FeNbO$_{2}$F$_{4}$ (space group C2/c) by r2SCAN+U+rVV10 => total magnetic moment per atom 0.00 Bohr magnetons per atom
LiCuAl$_{2}$Te$_{4}$ (space group I$\bar{4}$) by HSE => calculated direct band gap 2.62 eV